DFT results

Compound  Symmetry  System  Method  Remark  Result
CaEu intermetallic  P6̄m2  (112̄0) surface, t_film = 7.8 Å  DFT-PBE  doubtful  magnetization M 3.7 μB/atom
(100)-oriented hafnium zirconate surface  Cmmm  t_film = 10.2 Å  DFT-PBE  -  surface energy 1.1 J/m^2
AgPdAl₂ intermetallic  Fm3̄m  Si_Al, 25% Si doping  DFT-r2SCAN  -  average DOS within approximately ±0.4 eV of the Fermi level 0.219 states/eV per atom
LaPdRuSn₂ intermetallic  I4̄m2  (100) surface, t_film = 8.9 Å  DFT-PBE  -  work function 3.7 eV
NaCl-type cadmium(II) sulfide  -  Bi_S, 1 of 16 replaced  DFT-PBE  doubtful: the moment doesn't fit the electron count, so bands are partly filled on this k-mesh  net magnetic moment of the simulation cell (spin only) 0.743 μB; largest single-site spin moment (m_max) 0.172 μB
Hf₃S₅Se  P3m1  V_Hf⁰ (site 2 of 3), vs. pure elements, 36 atoms/cell  r2SCAN+D3(BJ)  -  defect formation enthalpy ΔHf 10.0 eV
CSi₅  C2/m  -  DFT-r2SCAN  doubtful: it includes the strain energy of another functional's geometry  enthalpy of formation 0.2 eV per atom
Sb₄SeTe₅  P2/m  2D sheet, layer number N = 1  MACE-MPA-0+D3(BJ) (machine-learned potential)  -  enthalpy of formation -0.1 eV per atom